compound  space group  case  functional  theoretical widest DOS gap near the Fermi level E_F [eV]  theoretical highest occupied to lowest unoccupied eigenvalue gap [eV]
GeSSe  C2, monoclinic  neutral Ge-on-S antisite (Ge_S), 36-atom cell  PBE0@PBE  2.603  2.603